{"formula": "antiperovskite Co3ZnC", "case": "Cd_Zn, x_Cd = 12.5%", "xc": "SOGGA", "mean density of states in a window of roughly ±0.4 eV centred on EF [states/eV per atom]": 0.997, "near-EF spin polarization [%]": -28.53, "M_tot per cell [Bohr magnetons]": 8.108, "maximum local spin moment [Bohr magnetons]": 0.372}